Crystal & Symmetry & Case & measured & Theory & Remark & Result \\
\hline
LaHS2 & P21/m & -3% uniaxial strain along [100], other dimensions held & - & r2SCAN meta-GGA & - & theoretical electronic band gap 2.67 eV \\
AuAlS2 & Pccm & - & - & DD-PBE0 & - & theoretical electronic band gap 2.22 eV \\
Y$_{2}$Si$_{3}$N$_{6}$ & C2/m & - & - & DFT (PBEsol) & - & volume 12.4 Å3/atom \\
PdCu2 & C2/m & -1.2% uniaxial strain along [100] & - & MACE-MPA-0 (machine-learned potential) & - & E$_{strained}$ − E$_{unstrained}$ 0.524 meV atom⁻¹; stress along the uniaxial loading direction (positive for tension) -1.005 GPa \\
stannite-type Cu$_{2}$HgSiTe$_{4}$ & - & - & - & OFR2 & - & ΔH$_{f}$ -0.12 eV atom⁻¹ \\
chalcopyrite magnesium germanium arsenide & - & external pressure of 3 GPa & - & DFT-LDA & - & volume 23.0 Å3/atom \\
Ba$_{4}$SeS$_{2}$Te & Pmmm & uniaxial strain ∥ [001]: +1.5% & - & r2SCAN meta-GGA & - & E$_{strained}$ − E$_{unstrained}$ 1.266 meV atom⁻¹; stress along the uniaxial loading direction (positive for tension) 0.735 GPa \\
RbLiSnCl6 & P312 & +0.8% biaxial strain in the (0001) plane & - & HSE06 hybrid DFT & - & strain along the (0001) plane normal -0.764 % \\
antiperovskite Mn$_{3}$InN & - & - & - & PET-OMat-S (machine-learned potential) & - & ΔH$_{f}$ -0.20 eV atom⁻¹ \\
NiSi$_{2}$ (nickel disilicide) & Fm$\bar{3}$m & -1% (001) biaxial strain & - & r2SCAN+rVV10 & - & theoretical electronic band gap 0.00 eV \\
chalcopyrite magnesium silicon arsenide & - & - & - & DFT-LDA & - & ΔH$_{f}$ -0.30 eV atom⁻¹ \\
SrMgCdH$_{6}$ & P312 & - & - & DFT (PBEsol) & - & ΔH$_{f}$ -0.15 eV atom⁻¹ \\
C$_{3}$FN & P2$_{1}$/m & - & - & r2SCAN+D3(BJ) & doubtful: two programs disagree under rVV10 & volume 15.0 Å3/atom \\
LuSc$_{2}$Ga$_{2}$N$_{5}$ & R$\bar{3}$m & - & - & rev-vdW-DF2 & - & theoretical lowest direct bandgap 1.481 eV \\
Ba$_{4}$SiGeTe$_{4}$Se$_{4}$ & Pm & - & - & MACE-MPA-0 (machine-learned potential) & - & volume 35.6 Å3/atom \\
SiO2 & C2221 & +1.2% shear strain between [100] and [010] & unstrained SiO2 (phase not stated): electronic permittivity = 2.3 (from n squared); unstrained SiO2 (quartz, P3121): refractive index = 1.55 (average index) & r2SCAN meta-GGA & - & lowest zone-centre optic mode frequency (negative when imaginary) 52.13 1/cm; ⟨ε$_{∞}$⟩ 2.153; n$_{avg}$ (long-wavelength limit, mean over directions) 1.467 \\
Ba$_{2}$HfZrN$_{4}$ & I$\bar{4}$ & - & - & DFT (PBEsol) & - & volume 18.7 Å3/atom \\
CaZnMo2O8 & I-4 & - & - & RPA@r2SCAN & - & ΔH$_{f}$ -2.19 eV atom⁻¹ \\
MoCo2 & Immm & +1% biaxial strain in the (001) plane & - & DFT (PBEsol) & - & volume 11.9 Å3/atom \\
BeHg$_{2}$Zn$_{2}$Te$_{5}$ & R3m & - & - & DFT (PBEsol) & - & volume 29.3 Å3/atom \\
PtPd$_{2}$NiGe$_{2}$ & P$\bar{4}$m2 & - & - & AM05 & - & DOS near E$_{F}$ (about ±0.2 eV) 0.203 states/eV per atom \\
Mg2Hg4Se5S & Cm & - & - & HSE06 hybrid DFT & - & cell parameter a 7.404 Å; b-axis lattice constant 12.84 Å; unit-cell parameter c 7.004 Å; calculated density 6.375 g/cm^3; mean distance to the closest neighbouring atom 2.564 Å; lattice angle β of the conventional cell 90.02 deg \\
Ag$_{2}$AlIn & R3m & - & - & HSE06 hybrid DFT & - & DOS near E$_{F}$ (about ±0.2 eV) 0.279 states/eV per atom; ⟨v$_{F}$⟩ 13.05 10⁵ m/s \\
HfTa$_{2}$NbC$_{4}$ & P4/mmm & - & - & DFT (PBEsol) & - & lowest zone-centre optic mode frequency (negative when imaginary) 117.2 1/cm \\